First-principles data

| Compound | Symmetry | Case | Theory | Remark | Result |
|---|---|---|---|---|---|
| Hf2 Nb1 | P-3m1 | - | PBEsol | - | electronic DOS in a window of about ±0.2 eV centered on the Fermi energy 0.997 states/eV per atom |
| CuZnAsBr | - | sheet | PBEsol | - | electronic DOS in a window of about ±0.2 eV centered on the Fermi energy 0.240 states/eV per atom |
| Mo1 N1 W1 | P2/m | - | LAK | - | electronic DOS in a window of about ±0.2 eV centered on the Fermi energy 0.516 states/eV per atom |
| B2 RhAl | Pm-3m | - | LAK | doubtful | electronic DOS in a window of about ±0.2 eV centered on the Fermi energy 0.233 states/eV per atom; mean Fermi speed 5.419 10⁵ m/s |
| IrCo5 | Amm2 | - | LDA | - | electronic DOS in a window of about ±0.2 eV centered on the Fermi energy 1.101 states/eV per atom; spin polarization near the Fermi level -25.81 %; largest local magnetic moment (spin contribution) 1.815 μ_B |
| NbAlN | P4/nmm | - | PBE | - | electronic DOS in a window of about ±0.2 eV centered on the Fermi energy 0.381 states/eV per atom |
| TiSnP2I2 | Pm | - | rev-vdW-DF2 | - | electronic DOS in a window of about ±0.2 eV centered on the Fermi energy 0.419 states/eV per atom |
| MnMoCN | P-6m2 | - | PBEsol | - | electronic DOS in a window of about ±0.2 eV centered on the Fermi energy 0.738 states/eV per atom; spin polarization near the Fermi level 34.90 %; largest local magnetic moment (spin contribution) 1.725 μ_B |
| Al1 Ga2 Mn1 | Fm-3m | - | revPBE | not the ground state | electronic DOS in a window of about ±0.2 eV centered on the Fermi energy 0.549 states/eV per atom; mean Fermi speed 6.550 10⁵ m/s; spin polarization near the Fermi level -38.16 %; largest local magnetic moment (spin contribution) 3.511 μ_B |
| Fe5 Ni1 Pt2 | Cmmm | - | PBEsol | - | electronic DOS in a window of about ±0.2 eV centered on the Fermi energy 0.908 states/eV per atom; spin polarization near the Fermi level -50.52 %; largest local magnetic moment (spin contribution) 2.785 μ_B |
| Br4 C1 Hg4 | I4/mmm | - | PBE | doubtful | electronic DOS in a window of about ±0.2 eV centered on the Fermi energy 0.189 states/eV per atom |
| RhCo | R-3m | - | PW91 | - | electronic DOS in a window of about ±0.2 eV centered on the Fermi energy 1.576 states/eV per atom; mean Fermi speed 3.472 10⁵ m/s; spin polarization near the Fermi level -22.78 %; largest local magnetic moment (spin contribution) 1.781 μ_B |